DFT results

| Formula | Symmetry | System | Method | Result |
|---|---|---|---|---|
| Sc5Ti3N8 | R-3m | - | r2SCAN | magnetic moment 0.00 μB/atom |
| CuAsSe | Pbcn | - | r2SCAN+rVV10 | formation energy -0.16 eV/atom |
| Al2Sc4O9 | P21/c | - | PBEsol | magnetic moment 0.00 μB/atom |
| Cs2C2O4 | P21/c | - | r2SCAN+rVV10 | magnetic moment 0.00 μB/atom |
| Ta2NbRu | Fm-3m | - | r2SCAN | density 13.93 g/cm³; energy above competing phases 20 meV/atom; cohesive energy 7.45 eV/atom; states at Fermi level 0.59 per eV per atom |
| WHfBaKO5N | Imm2 | - | r2SCAN | density 7.65 g/cm³; energy above competing phases 39 meV/atom; cohesive energy 6.31 eV/atom |
| Ir2Ni10Y5 | Imm2 | - | r2SCAN | density 8.68 g/cm³; energy above competing phases 45 meV/atom; cohesive energy 5.20 eV/atom; states at Fermi level 0.87 per eV per atom |
| Zn4Ni9NbLi2Sb2 (0 0 1) surface | I4/mmm | spin polarisation off | r2SCAN | surface energy 0.25 J/m2 |